Simulation summary

Crystal, Space group, Theory, Result
SnGeTe3, P-31m, hybrid DFT (HSE06), theoretical band gap with spin-orbit coupling 0.00 eV
HfZrSnN, P-6m2, DFT (r2SCAN), quadrupole coupling size (Zr) 9.49 MHz; highest NQR line (Zr) 2.85 MHz; field gradient Vzz (N) -0.12 ×10²¹ V/m²; field gradient's asymmetry (N) 0.00; quadrupole coupling size (N) 0.061 MHz; highest NQR line (N) 0.046 MHz
Ba3MnUS6, R-3c, r2SCAN+rVV10, electron density of states mass 11 m_e; effective density of conduction states at 300 K 9.6e+20 per cm³; distance to the next conduction band of its spin 0.00 eV; hole mass 1.2 m_e; hole density of states mass 2.6 m_e; effective density of valence states at 300 K 1e+20 per cm³
La2ZnAs4, I-4m2, DFT (r2SCAN), nearest neighbours (Zn–As) 2.50 Å; nearest neighbours (As–As) 2.84 Å; nearest neighbours (La–As) 3.08 Å
Ba4FeIr2O10, Cmc21, r2SCAN+U, "sizes of spin moments (with spin-orbit coupling, Fe) 3.73 μB; net spin moment (with spin-orbit coupling) 5.71 μB per formula unit"
HfRh2Cu, Fm-3m, DFT (r2SCAN), reflectance (450 nm) 51 %; reflectance (550 nm) 44 %; reflectance (633 nm) 57 %; reflectance (650 nm) 59 %
MgFe4P12, Im-3, DFT (r2SCAN), mean spins with what they induce (Fe) 0.53 μB
K3TeCl, P21/m, r2SCAN with spin–orbit coupling, valence spin splitting 0.00 meV; valence spin splitting coefficient α 0.00 eV Å; conduction spin splitting 0.00 meV; conduction spin splitting coefficient α 0.00 eV Å
ScZn, Pnma, DFT (r2SCAN), net magnetic moment 0.06 μB per atom
PbNb5Se8, C2/m, DFT (r2SCAN), field gradient Vzz (Pb) -59.4 ×10²¹ V/m²; field gradient's asymmetry (Pb) 0.20
C12H8N2O4S2, C2/c, r2SCAN+rVV10, field gradient Vzz (N) -2.41 ×10²¹ V/m²; field gradient's asymmetry (N) 0.16; quadrupole coupling size (N) 1.19 MHz; highest NQR line (N) 0.940 MHz; field gradient Vzz (S) -24.8 ×10²¹ V/m²; field gradient's asymmetry (S) 0.80
Pd13Zn2, P-1, DFT (r2SCAN), mean Bader basin volume (Pd) 15.3 Å³; mean Bader basin volume (Zn) 11.2 Å³